Computed values

MN15 gives Re substituting for Li (3-fold site) in Li2O (Pnma) (12.5% Re) (remark: doubtful: the moment doesn't fit the electron count, so bands are partly filled on this k-mesh) a calculated gap between the highest occupied and lowest unoccupied levels of 0.000 eV, a net spin magnetisation per cell of 0.667 Bohr magnetons and a largest local magnetic moment (spin contribution) of 0.856 Bohr magnetons.
DFT (r2SCAN) predicts that In substituting for V in alpha-TeVO4 (P21/c) (1 in 8) has a substitution energy of 3.06 eV.